First-principles data

linear response in LDA gives Zr4Nb5WAl2 [Amm2] a Stoner factor (maximum value) of 0.70.

linear response in LDA predicts that AlB2-type beryllium diboride has a Stoner factor (maximum value) of 0.34.